Relaxed structures from a DFT study of these cases:
- interstitial B in ZrSi2 (Cmcm); B takes a site of Si and pushes that atom out
- a neutral Si vacancy in ZrSi2 (Cmcm); the lowest of the inequivalent Si sites
- B trapped at a vacancy of Si in ZrSi2 (Cmcm); the lowest of the inequivalent Si sites
- a neutral Zr vacancy in ZrSi2 (Cmcm)
- B trapped at a vacancy of Zr in ZrSi2 (Cmcm)
- B migration by the interstitial mechanism in ZrSi2 (Cmcm); at rest B takes a site of Si and pushes that atom out

They can include metastable forms, forms that only their symmetry keeps from distorting, and reference structures, such as a clean host or a free molecule. Many lattices were held, and may come from another functional. Learned potentials proposed many of the starting structures, and made any amorphous part.

A supercell (1 B, 80 Si and 40 Zr atoms), relaxed in r2SCAN:
121
Lattice="-9.219 -7.4335 -7.3321 -9.219 -7.4335 7.3321 -9.219 7.4335 7.3321" pbc="T T T"
Si -11.063 -6.665 -4.588
Si -14.742 -8.191 -2.749
Si -11.063 -8.198 -2.749
Zr -12.899 -5.857 -2.749
Zr -9.228 -5.857 -2.749
Si -14.728 -3.725 -2.749
Si -11.063 -3.72 -2.749
Si -7.399 -3.725 -2.749
Zr -3.67 -1.565 -0.951
Si -14.764 -11.137 -0.928
Zr -16.594 -9.006 -0.916
Zr -12.905 -9.009 -0.911
Si -14.737 -6.668 -0.908
Si -11.063 -6.665 -0.91
Si -16.566 -3.702 -0.894
Si -12.899 -3.712 -0.909
Si -9.228 -3.712 -0.909
Si -5.561 -3.702 -0.894
Zr -14.746 -1.577 -0.914
Zr -11.063 -1.574 -0.914
Zr -7.381 -1.577 -0.915
Zr -18.45 -13.294 0.899
Si -16.613 -11.155 0.903
Si -18.436 -8.205 0.916
Si -14.745 -8.202 0.926
Si -11.063 -8.199 0.923
Zr -12.896 -5.861 0.935
Zr -9.231 -5.861 0.935
Zr -16.592 -5.85 0.914
Si -18.414 -3.714 0.93
Si -14.733 -3.722 0.93
Si -11.063 -3.725 0.926
Si -7.394 -3.722 0.93
Si -16.601 -0.769 0.908
Si -12.909 -0.771 0.918
Si -9.217 -0.771 0.918
Si -5.526 -0.768 0.907
Si -1.844 -0.765 0.911
Si -18.447 -11.145 2.743
Si -14.78 -11.136 2.727
Zr -20.282 -9.007 2.747
Zr -16.6 -9.011 2.748
Si -14.752 -6.659 2.747
Zr -18.441 -1.576 2.745
Zr -14.752 -1.572 2.749
Zr -7.375 -1.573 2.749
Zr -3.686 -1.576 2.745
Si -16.608 0.765 2.741
Si -5.519 0.765 2.741
Zr -12.889 -8.998 2.785
Si -18.433 -6.671 2.752
Si -11.064 -6.741 2.813
Si -20.282 -3.709 2.759
Si -16.582 -3.704 2.762
Si -12.904 -3.706 2.759
Si -9.223 -3.706 2.759
Si -5.544 -3.704 2.762
Zr -11.063 -1.575 2.752
Si -12.905 0.759 2.751
Si -9.222 0.759 2.752
Si -22.127 -8.201 4.583
Si -18.438 -8.201 4.583
Si -14.762 -8.18 4.583
B -11.064 -7.878 4.583
Zr -23.97 -5.853 4.583
Zr -20.282 -5.856 4.583
Zr -16.594 -5.853 4.583
Zr -12.908 -5.859 4.583
Zr -9.219 -5.86 4.583
Si -22.127 -3.722 4.583
Si -18.438 -3.722 4.583
Si -14.75 -3.719 4.583
Si -11.063 -3.73 4.583
Si -7.377 -3.719 4.583
Si -16.604 -0.758 4.583
Si -12.906 -0.765 4.583
Si -9.22 -0.765 4.583
Zr -14.778 1.559 4.583
Zr -11.063 1.632 4.583
Zr -7.348 1.559 4.583
Si -13.086 3.654 4.583
Si -9.041 3.654 4.584
Si -25.813 -6.66 6.418
Si -22.131 -6.671 6.414
Si -18.433 -6.671 6.414
Si -14.752 -6.659 6.418
Si -11.064 -6.739 6.352
Si -20.282 -3.709 6.407
Si -16.582 -3.704 6.404
Si -12.904 -3.706 6.407
Si -9.223 -3.706 6.407
Zr -18.44 -1.576 6.421
Zr -14.752 -1.572 6.417
Zr -11.063 -1.574 6.414
Si -16.608 0.765 6.425
Si -12.905 0.759 6.414
Si -9.222 0.759 6.414
Zr -9.237 5.868 6.381
Si -11.063 3.667 6.579
Zr -20.282 -5.877 8.229
Zr -12.896 -5.86 8.231
Si -22.151 -3.714 8.235
Si -18.414 -3.714 8.236
Si -14.733 -3.722 8.236
Si -11.063 -3.725 8.24
Si -12.909 -0.771 8.248
Zr -14.753 1.584 8.247
Zr -23.973 -5.85 8.251
Zr -16.592 -5.85 8.252
Si -16.601 -0.769 8.259
Zr -11.063 1.556 8.27
Si -12.931 3.719 8.262
Si -20.283 -3.766 9.919
Si -16.566 -3.702 10.06
Si -12.899 -3.712 10.075
Zr -18.457 -1.565 10.118
Zr -14.745 -1.577 10.081
Si -16.594 0.774 10.08
Si -12.912 0.762 10.084
Si -20.282 -2.485 11.915
Si -16.583 -0.747 11.915

A supercell (1 B, 80 Si and 40 Zr atoms), relaxed in r2SCAN:
121
Lattice="-9.219 -7.4335 -7.3321 -9.219 -7.4335 7.3321 -9.219 7.4335 7.3321" pbc="T T T"
Si -11.058 -6.669 -4.582
Si -14.759 -8.199 -2.749
Si -11.055 -8.199 -2.749
Zr -12.907 -5.855 -2.749
Zr -9.219 -5.858 -2.749
Si -14.754 -3.725 -2.749
Si -11.06 -3.725 -2.749
Si -7.388 -3.717 -2.749
Si -14.754 -11.136 -0.919
Zr -16.604 -9.007 -0.92
Zr -12.907 -9.004 -0.919
Si -14.756 -6.669 -0.916
Si -11.058 -6.669 -0.916
Si -16.595 -3.708 -0.915
Si -12.907 -3.714 -0.905
Si -9.22 -3.708 -0.915
Si -5.535 -3.697 -0.908
Zr -14.744 -1.577 -0.906
Zr -11.071 -1.577 -0.906
Zr -7.382 -1.577 -0.91
Zr -3.688 -1.579 -0.911
Zr -18.442 -13.285 0.91
Si -16.601 -11.152 0.915
Si -18.451 -8.202 0.911
Si -14.757 -8.214 0.911
Si -11.057 -8.214 0.911
Zr -16.591 -5.852 0.924
Zr -12.907 -5.884 0.907
Zr -9.223 -5.852 0.924
Si -18.433 -3.718 0.919
Si -14.753 -3.722 0.919
Si -11.061 -3.722 0.919
Si -7.382 -3.718 0.919
Si -16.583 -0.768 0.923
Si -12.907 -0.751 0.926
Si -9.232 -0.768 0.923
Si -5.538 -0.781 0.923
Si -1.838 -0.78 0.923
Si -18.439 -11.141 2.75
Si -14.754 -11.131 2.743
Zr -20.29 -9.011 2.74
Zr -16.601 -9.011 2.744
Zr -12.907 -9.013 2.746
Si -14.752 -6.697 2.749
Si -11.062 -6.697 2.749
Si -16.598 -3.705 2.75
Si -9.216 -3.705 2.75
Si -16.59 0.766 2.744
Si -9.225 0.766 2.744
Si -12.907 0.877 2.703
Si -18.438 -6.673 2.752
Si -12.907 -3.764 2.753
Si -20.28 -3.703 2.753
Si -5.535 -3.703 2.753
Zr -18.429 -1.574 2.754
Zr -14.702 -1.591 2.792
Zr -11.112 -1.591 2.792
Zr -7.385 -1.574 2.754
Zr -3.688 -1.571 2.754
Si -5.537 0.764 2.751
Si -22.127 -8.198 4.583
Si -18.443 -8.198 4.583
Si -14.761 -8.23 4.583
Si -11.054 -8.23 4.583
Zr -23.97 -5.851 4.583
Zr -20.282 -5.851 4.583
Zr -16.605 -5.872 4.583
Zr -12.907 -5.918 4.583
Zr -9.209 -5.872 4.583
Si -14.749 -3.773 4.583
Si -11.066 -3.772 4.583
Si -22.126 -3.719 4.583
Si -18.425 -3.726 4.583
Si -7.389 -3.725 4.583
B -12.908 -2.47 4.583
Si -16.583 -0.76 4.583
Si -9.232 -0.76 4.583
Si -12.908 -0.48 4.583
Zr -14.761 1.609 4.583
Zr -11.054 1.609 4.583
Zr -7.377 1.576 4.583
Si -12.907 3.728 4.583
Si -9.207 3.717 4.583
Si -25.815 -6.673 6.415
Si -22.127 -6.665 6.412
Si -18.438 -6.673 6.415
Si -14.752 -6.697 6.417
Si -11.062 -6.697 6.417
Si -12.907 -3.764 6.413
Si -20.28 -3.703 6.414
Si -16.598 -3.705 6.417
Si -9.217 -3.705 6.417
Zr -18.429 -1.574 6.412
Zr -14.702 -1.591 6.374
Zr -11.112 -1.59 6.374
Si -16.59 0.766 6.422
Si -9.225 0.766 6.422
Si -11.06 3.736 6.423
Zr -9.213 5.856 6.422
Si -12.907 0.877 6.464
Zr -16.591 -5.852 8.242
Zr -23.98 -5.845 8.235
Zr -20.273 -5.845 8.236
Si -22.126 -3.717 8.244
Si -18.433 -3.718 8.247
Si -14.753 -3.722 8.247
Si -11.061 -3.721 8.247
Si -16.583 -0.768 8.244
Si -12.907 -0.751 8.241
Zr -12.907 -5.884 8.259
Zr -14.761 1.589 8.263
Zr -11.054 1.589 8.263
Si -12.907 3.716 8.255
Si -20.279 -3.697 10.075
Si -16.595 -3.708 10.082
Si -12.907 -3.714 10.071
Zr -18.432 -1.577 10.076
Zr -14.744 -1.577 10.072
Si -16.596 0.76 10.084
Si -12.907 0.769 10.086
Si -16.591 -0.764 11.915

A supercell (1 B, 79 Si and 40 Zr atoms), relaxed in r2SCAN:
120
Lattice="-9.219 -7.4335 -7.3321 -9.219 -7.4335 7.3321 -9.219 7.4335 7.3321" pbc="T T T"
Si -11.063 -6.777 -4.678
Si -14.727 -8.214 -2.77
Si -11.062 -8.199 -2.768
Zr -12.892 -5.865 -2.774
Zr -9.233 -5.865 -2.774
Si -11.062 -3.725 -2.757
Si -14.746 -3.726 -2.749
Si -7.379 -3.726 -2.749
Si -14.744 -11.142 -0.92
Zr -16.582 -9.006 -0.922
Zr -12.899 -9.01 -0.925
Si -14.738 -6.674 -0.929
Si -11.062 -6.669 -0.928
Si -16.607 -3.706 -0.911
Si -12.905 -3.715 -0.923
Si -9.22 -3.715 -0.923
Si -5.518 -3.706 -0.911
Zr -14.753 -1.579 -0.915
Zr -11.063 -1.579 -0.917
Zr -7.372 -1.579 -0.915
Zr -3.639 -1.561 -0.852
Zr -18.435 -13.29 0.916
Si -16.589 -11.15 0.916
Si -18.429 -8.208 0.916
Si -14.74 -8.197 0.917
Si -11.062 -8.194 0.917
Zr -16.584 -5.863 0.916
Zr -12.902 -5.861 0.917
Zr -9.223 -5.861 0.916
Si -18.447 -3.734 0.916
Si -14.749 -3.727 0.916
Si -11.062 -3.725 0.916
Si -7.376 -3.727 0.916
Si -16.595 -0.762 0.916
Si -12.906 -0.766 0.916
Si -9.219 -0.766 0.916
Si -5.53 -0.762 0.916
B -1.844 -0.5 0.917
Si -18.434 -11.142 2.743
Zr -20.282 -9.006 2.747
Si -18.433 -6.669 2.748
Si -20.282 -3.717 2.736
Si -16.607 -3.706 2.744
Si -5.518 -3.706 2.744
Zr -18.486 -1.561 2.684
Zr -14.753 -1.579 2.748
Zr -7.372 -1.579 2.748
Zr -3.639 -1.561 2.684
Si -16.597 0.765 2.745
Si -5.528 0.765 2.745
Si -14.744 -11.142 2.753
Zr -16.582 -9.006 2.755
Zr -12.899 -9.01 2.758
Si -14.738 -6.674 2.762
Si -11.062 -6.669 2.761
Si -12.905 -3.715 2.756
Si -9.22 -3.715 2.756
Zr -11.062 -1.578 2.75
Si -12.907 0.765 2.751
Si -9.218 0.765 2.751
Si -22.129 -8.202 4.582
Si -18.435 -8.202 4.582
Si -14.727 -8.214 4.602
Si -11.062 -8.2 4.601
Zr -23.972 -5.858 4.582
Zr -20.282 -5.859 4.58
Zr -16.591 -5.858 4.582
Zr -12.892 -5.865 4.607
Zr -9.233 -5.865 4.607
Si -22.123 -3.718 4.565
Si -18.441 -3.718 4.564
Si -14.746 -3.726 4.582
Si -11.062 -3.725 4.59
Si -7.379 -3.726 4.582
Si -16.617 -0.78 4.562
Si -12.91 -0.769 4.583
Si -9.216 -0.768 4.583
Zr -14.753 1.575 4.583
Zr -11.063 1.574 4.585
Zr -7.372 1.575 4.583
Si -12.904 3.715 4.6
Si -9.222 3.715 4.6
Si -25.816 -6.668 6.419
Si -22.126 -6.669 6.414
Si -18.437 -6.668 6.414
Si -14.748 -6.669 6.419
Si -20.281 -3.712 6.41
Si -16.6 -3.709 6.412
Si -12.911 -3.708 6.421
Si -9.214 -3.708 6.421
Zr -18.445 -1.577 6.407
Zr -14.762 -1.572 6.41
Zr -11.062 -1.572 6.417
Si -16.606 0.76 6.403
Si -12.912 0.764 6.417
Si -9.213 0.764 6.417
Si -11.062 3.716 6.429
Si -11.063 -6.779 6.511
Zr -9.267 5.872 6.481
Zr -23.967 -5.854 8.249
Zr -20.282 -5.859 8.249
Zr -16.596 -5.854 8.249
Zr -12.909 -5.857 8.248
Si -22.122 -3.721 8.248
Si -18.441 -3.722 8.249
Si -14.755 -3.716 8.248
Si -11.062 -3.724 8.248
Si -16.604 -0.763 8.249
Si -12.915 -0.774 8.248
Zr -14.759 1.57 8.249
Zr -11.063 1.552 8.248
Si -12.898 3.7 8.249
Si -20.281 -3.712 10.087
Si -16.6 -3.709 10.085
Si -12.911 -3.708 10.075
Zr -18.445 -1.577 10.09
Zr -14.762 -1.572 10.087
Si -16.606 0.76 10.094
Si -12.912 0.764 10.08
Si -16.617 -0.78 11.935

A supercell (1 B, 80 Si and 39 Zr atoms), relaxed in r2SCAN:
120
Lattice="-9.219 -7.4335 -7.3321 -9.219 -7.4335 7.3321 -9.219 7.4335 7.3321" pbc="T T T"
Si -11.054 -6.657 -4.581
Si -14.74 -8.196 -2.757
Si -11.073 -8.188 -2.758
Zr -12.905 -5.862 -2.752
Si -14.745 -3.726 -2.754
Si -7.381 -3.708 -2.75
Zr -9.22 -5.855 -2.743
Si -11.064 -3.72 -2.749
Si -14.751 -11.146 -0.916
Zr -16.583 -9.002 -0.921
Zr -12.9 -9.006 -0.916
Si -14.74 -6.669 -0.908
Si -11.069 -6.667 -0.918
Si -16.594 -3.707 -0.92
Si -12.906 -3.711 -0.91
Si -9.222 -3.715 -0.909
Si -5.527 -3.724 -0.86
Zr -14.762 -1.574 -0.923
Zr -11.058 -1.573 -0.917
Zr -7.361 -1.572 -0.918
B -4.261 -2.183 -0.124
Si -5.432 -0.743 0.813
Zr -18.45 -13.295 0.902
Si -16.604 -11.157 0.919
Si -18.427 -8.206 0.914
Si -14.739 -8.213 0.928
Si -11.076 -8.162 0.939
Zr -16.591 -5.855 0.914
Zr -12.89 -5.872 0.944
Zr -9.246 -5.874 0.939
Si -18.422 -3.707 0.918
Si -14.741 -3.723 0.917
Si -11.064 -3.725 0.926
Si -7.385 -3.738 0.914
Si -16.61 -0.774 0.916
Si -12.909 -0.769 0.914
Si -9.206 -0.766 0.91
Si -1.902 -0.711 0.901
Si -18.43 -11.142 2.748
Si -14.753 -11.132 2.745
Si -18.44 -6.664 2.74
Si -16.596 -3.7 2.748
Si -12.901 -3.704 2.75
Zr -18.455 -1.556 2.744
Zr -14.756 -1.563 2.744
Zr -11.055 -1.561 2.743
Zr -7.346 -1.573 2.724
Zr -3.693 -1.592 2.712
Si -5.506 0.745 2.718
Si -16.602 0.778 2.746
Si -12.912 0.768 2.75
Si -9.208 0.767 2.743
Zr -20.276 -9.004 2.752
Zr -16.585 -8.996 2.76
Zr -12.903 -9.016 2.79
Si -14.762 -6.694 2.767
Si -20.267 -3.708 2.76
Si -9.222 -3.711 2.754
Si -5.542 -3.738 2.769
Si -11.062 -6.906 2.919
Si -12.867 3.657 4.499
Si -22.128 -8.207 4.586
Si -18.428 -8.192 4.581
Si -14.674 -8.18 4.642
Zr -23.979 -5.87 4.588
Zr -20.283 -5.858 4.58
Zr -9.22 -5.858 4.591
Zr -16.616 -5.83 4.577
Zr -12.93 -5.817 4.568
Si -22.129 -3.73 4.593
Si -18.441 -3.712 4.582
Si -14.743 -3.712 4.577
Si -11.059 -3.711 4.582
Si -7.394 -3.726 4.583
Si -16.598 -0.761 4.58
Si -12.906 -0.778 4.576
Si -9.197 -0.779 4.569
Zr -14.748 1.59 4.597
Zr -11.052 1.563 4.57
Zr -7.359 1.565 4.573
Si -9.204 3.724 4.567
Si -12.21 -9.088 5.684
Si -11.11 -6.897 6.264
Si -25.822 -6.673 6.423
Si -22.128 -6.669 6.415
Si -18.438 -6.666 6.411
Si -14.751 -6.594 6.395
Si -20.283 -3.71 6.415
Si -16.602 -3.694 6.412
Si -12.896 -3.694 6.41
Si -9.226 -3.711 6.413
Zr -18.454 -1.565 6.417
Zr -14.754 -1.564 6.412
Zr -11.051 -1.558 6.411
Si -12.906 0.749 6.414
Si -16.608 0.763 6.428
Si -9.205 0.767 6.408
Si -10.993 3.699 6.368
Zr -9.241 5.855 6.432
Zr -23.975 -5.859 8.247
Zr -20.283 -5.865 8.241
Zr -16.599 -5.848 8.234
Zr -12.883 -5.833 8.241
Si -22.129 -3.719 8.249
Si -18.431 -3.721 8.242
Si -14.748 -3.713 8.241
Si -11.053 -3.715 8.236
Si -12.904 -0.784 8.249
Zr -11.063 1.586 8.237
Si -16.607 -0.792 8.252
Zr -14.766 1.538 8.262
Si -12.933 3.626 8.325
Si -20.265 -3.708 10.064
Si -16.59 -3.709 10.07
Si -12.906 -3.707 10.072
Zr -18.433 -1.579 10.06
Zr -14.761 -1.571 10.091
Si -16.61 0.756 10.083
Si -12.906 0.751 10.081
Si -16.652 -0.766 11.919

A supercell (1 B, 80 Si and 39 Zr atoms), relaxed in r2SCAN:
120
Lattice="-9.219 -7.4335 -7.3321 -9.219 -7.4335 7.3321 -9.219 7.4335 7.3321" pbc="T T T"
Si -11.052 -6.685 -4.586
Zr -12.907 -5.862 -2.755
Si -14.75 -3.724 -2.754
Si -11.065 -3.722 -2.752
Si -7.378 -3.715 -2.762
Si -14.751 -8.185 -2.743
Si -11.058 -8.185 -2.741
Zr -9.217 -5.857 -2.749
Si -14.752 -11.146 -0.92
Zr -16.594 -9.003 -0.916
Zr -12.899 -9.005 -0.912
Si -11.065 -6.652 -0.92
Si -14.746 -6.648 -0.909
Si -16.615 -3.706 -0.919
Si -12.907 -3.715 -0.912
Si -9.202 -3.712 -0.913
Si -5.533 -3.712 -0.933
B -3.692 -2.715 -0.905
Zr -14.766 -1.575 -0.926
Zr -11.058 -1.576 -0.919
Zr -7.372 -1.564 -0.92
Zr -18.448 -13.303 0.9
Si -16.606 -11.16 0.914
Si -18.43 -8.213 0.919
Si -14.752 -8.194 0.912
Si -11.059 -8.154 0.928
Zr -16.592 -5.858 0.921
Zr -12.891 -5.872 0.944
Zr -9.236 -5.865 0.93
Si -18.434 -3.709 0.924
Si -14.744 -3.725 0.92
Si -11.065 -3.725 0.926
Si -7.38 -3.711 0.923
Si -16.609 -0.777 0.912
Si -12.911 -0.775 0.91
Si -9.21 -0.765 0.915
Si -5.419 -0.802 0.862
Si -1.923 -0.762 0.895
Si -18.436 -11.148 2.745
Si -14.754 -11.143 2.743
Zr -20.28 -9.005 2.749
Zr -12.9 -9.021 2.728
Si -18.434 -6.668 2.749
Si -9.222 -3.71 2.746
Zr -14.754 -1.571 2.747
Zr -11.06 -1.566 2.746
Zr -7.361 -1.56 2.738
Si -5.539 0.734 2.726
Si -16.606 0.762 2.742
Si -12.91 0.76 2.745
Si -9.212 0.769 2.747
Zr -16.585 -9.005 2.753
Si -14.758 -6.712 2.771
Si -20.27 -3.704 2.754
Si -16.593 -3.711 2.753
Si -12.9 -3.716 2.752
Si -5.536 -3.698 2.751
Zr -18.446 -1.564 2.75
Zr -3.679 -1.568 2.775
Si -11.053 -6.873 2.89
Si -12.911 3.66 4.536
Si -22.13 -8.202 4.583
Si -18.428 -8.198 4.581
Si -14.652 -8.243 4.634
Zr -23.977 -5.86 4.579
Zr -20.28 -5.862 4.58
Zr -16.599 -5.857 4.59
Zr -12.925 -5.851 4.582
Zr -9.206 -5.846 4.582
Si -22.125 -3.725 4.577
Si -18.43 -3.723 4.583
Si -14.746 -3.727 4.589
Si -11.063 -3.719 4.585
Si -7.386 -3.719 4.578
Si -16.599 -0.774 4.583
Si -12.907 -0.774 4.581
Si -9.209 -0.781 4.577
Zr -14.764 1.551 4.573
Zr -11.051 1.556 4.569
Zr -7.371 1.574 4.581
Si -9.222 3.733 4.563
Si -12.047 -8.766 5.317
Si -11.076 -6.819 6.32
Si -25.817 -6.666 6.419
Si -22.13 -6.668 6.413
Si -18.438 -6.663 6.413
Si -14.737 -6.7 6.424
Si -20.279 -3.714 6.413
Si -16.595 -3.708 6.412
Si -12.902 -3.712 6.417
Si -9.224 -3.712 6.412
Zr -18.442 -1.57 6.422
Zr -14.753 -1.568 6.416
Zr -11.058 -1.565 6.415
Si -16.601 0.765 6.424
Si -12.905 0.774 6.41
Si -9.213 0.761 6.415
Si -11.026 3.687 6.417
Zr -9.232 5.862 6.425
Zr -23.975 -5.863 8.245
Zr -20.279 -5.869 8.24
Zr -16.599 -5.858 8.24
Si -22.125 -3.733 8.244
Si -18.432 -3.723 8.249
Si -14.749 -3.725 8.244
Si -11.061 -3.724 8.239
Si -12.909 -0.769 8.247
Zr -14.748 1.582 8.245
Zr -12.893 -5.86 8.255
Si -16.6 -0.785 8.251
Zr -11.055 1.559 8.258
Si -12.891 3.72 8.255
Si -20.256 -3.712 10.064
Si -16.599 -3.708 10.078
Si -12.909 -3.714 10.074
Zr -18.44 -1.575 10.065
Zr -14.759 -1.57 10.087
Si -16.595 0.768 10.071
Si -12.909 0.763 10.079
Si -16.644 -0.757 11.911

A supercell (1 B, 80 Si and 39 Zr atoms), relaxed in r2SCAN:
120
Lattice="-9.219 -7.4335 -7.3321 -9.219 -7.4335 7.3321 -9.219 7.4335 7.3321" pbc="T T T"
Si -11.064 -6.748 -4.649
Si -14.728 -8.204 -2.774
Si -11.054 -8.19 -2.753
Zr -12.905 -5.866 -2.775
Zr -9.234 -5.865 -2.768
Si -14.748 -3.725 -2.754
Si -11.066 -3.726 -2.758
Si -7.381 -3.726 -2.742
Si -14.749 -11.144 -0.921
Zr -16.58 -9.002 -0.928
Zr -12.901 -9.01 -0.928
Si -14.741 -6.665 -0.928
Si -11.07 -6.659 -0.923
Si -16.605 -3.71 -0.916
Si -12.906 -3.715 -0.917
Si -9.217 -3.718 -0.919
Si -5.506 -3.66 -0.922
Zr -14.761 -1.578 -0.914
Zr -11.056 -1.576 -0.914
Zr -7.374 -1.575 -0.922
Si -3.073 -1.632 -0.163
Si -5.364 -0.866 0.771
Zr -18.442 -13.292 0.911
Si -16.586 -11.148 0.918
Si -18.421 -8.209 0.917
Si -14.748 -8.186 0.91
Si -11.065 -8.186 0.918
Zr -16.58 -5.864 0.919
Zr -12.905 -5.869 0.934
Zr -9.236 -5.868 0.925
Si -18.43 -3.733 0.924
Si -14.746 -3.727 0.923
Si -11.066 -3.727 0.924
Si -7.386 -3.729 0.909
Si -16.594 -0.755 0.922
Si -12.906 -0.768 0.919
Si -9.204 -0.759 0.918
B -1.775 -0.473 0.97
Si -18.429 -11.14 2.746
Si -14.745 -11.149 2.747
Zr -20.278 -9.001 2.749
Zr -12.909 -9.015 2.733
Si -18.431 -6.666 2.748
Zr -18.47 -1.556 2.704
Zr -11.057 -1.573 2.749
Zr -7.347 -1.574 2.726
Zr -3.614 -1.57 2.697
Si -5.526 0.691 2.69
Zr -16.575 -9.001 2.763
Si -14.756 -6.727 2.793
Si -11.062 -6.743 2.808
Si -20.26 -3.727 2.758
Si -16.6 -3.708 2.751
Si -12.905 -3.716 2.765
Si -9.212 -3.716 2.753
Si -5.526 -3.709 2.755
Zr -14.752 -1.572 2.753
Si -16.597 0.776 2.75
Si -12.909 0.777 2.751
Si -9.219 0.776 2.753
Si -22.128 -8.21 4.585
Si -18.428 -8.194 4.58
Zr -23.974 -5.861 4.585
Zr -20.281 -5.864 4.584
Zr -16.604 -5.851 4.59
Zr -9.234 -5.864 4.61
Zr -12.9 -5.85 4.588
Si -22.121 -3.726 4.573
Si -18.432 -3.719 4.574
Si -14.753 -3.718 4.59
Si -11.059 -3.719 4.593
Si -7.384 -3.725 4.575
Si -16.614 -0.772 4.569
Si -12.906 -0.764 4.582
Si -9.207 -0.772 4.574
Zr -14.755 1.579 4.587
Zr -11.073 1.593 4.586
Zr -7.362 1.571 4.573
Si -9.21 3.725 4.597
Si -12.927 3.766 4.607
Si -14.612 -8.286 4.671
Si -11.278 -8.322 4.733
Si -25.82 -6.666 6.42
Si -22.128 -6.674 6.414
Si -18.437 -6.663 6.415
Si -14.733 -6.679 6.403
Si -20.28 -3.713 6.413
Si -16.601 -3.701 6.417
Si -12.911 -3.695 6.422
Si -9.214 -3.707 6.423
Zr -18.447 -1.57 6.414
Zr -14.763 -1.561 6.414
Zr -11.058 -1.563 6.417
Si -16.613 0.77 6.412
Si -12.912 0.772 6.417
Si -9.21 0.772 6.411
Si -11.066 3.728 6.44
Si -11.098 -6.759 6.498
Zr -9.257 5.87 6.483
Zr -23.972 -5.86 8.244
Zr -20.279 -5.864 8.245
Zr -16.601 -5.845 8.239
Si -22.124 -3.731 8.243
Si -14.763 -3.707 8.245
Si -11.057 -3.715 8.245
Si -12.914 -0.775 8.249
Zr -14.763 1.577 8.246
Zr -12.908 -5.824 8.265
Si -18.443 -3.718 8.262
Si -16.617 -0.771 8.258
Zr -11.057 1.556 8.251
Si -12.896 3.657 8.282
Si -20.285 -3.714 10.079
Si -16.606 -3.704 10.086
Si -12.913 -3.704 10.071
Zr -18.466 -1.565 10.111
Zr -14.766 -1.565 10.089
Si -16.611 0.769 10.094
Si -12.912 0.761 10.083
Si -16.63 -0.775 11.933
